First-principles data

Zn2GeSiN4 in I-4, N vacancy by r2SCAN with HSE06 band edges → no-phonon line energy for hole trapping by the defect in charge state 0 3.13 eV, reorganisation energy λ for hole capture by a centre of charge 0 0.67 eV, avg. phonon energy (h⁺ capture at q = 0) 58 meV, lower-bound Huang-Rhys factor for capture of a hole by the defect with charge 0 11.5, classical barrier height E_b for nonradiative h⁺ capture at q = 0 2.26 eV, emission peak energy for radiative hole capture in charge state 0 2.46 eV
cubic indium aluminum antimonide InAl₃Sb₄ in No. 215, Sn dopant on an In site by r2SCAN+rVV10 with HSE06 band edges (remark: further charges may be stable) → charge-state transition level (+/-) referenced to the VBM 1.45 eV, charge-state transition level (+/-) under the CBM 0.05 eV
YAgW2O8 in C2/m, (11-1) surface, ending in Ag over half a plane of O, half a plane of O and O by r²SCAN → energy separation of unfilled surface states below the conduction-band bottom 0.11 eV, direction-averaged surface stress (tensile positive) 1.0 N/m
ZrNbSe4 in C2/m by r2SCAN+rVV10 → E_exfol 22.2 meV Å⁻², layer exfoliation energy (ΔE_exf) 84 meV atom⁻¹, E_exf (lower-energy stacking) 22.5 meV Å⁻², monolayer density of states at the Fermi level 0.39 per eV per atom, work function of the layer 5.20 eV